Calculated properties

Q: What does r²SCAN give for Y5PdIn4 (space group P4/mmm)?
A: The G is 28.6 GPa, the Young's modulus (Y) is 75.1 GPa, the Poisson's ratio is 0.31, the ρ is 6.59 g/cm3, the bulk modulus is 66.7 GPa and the A^U is 1.4.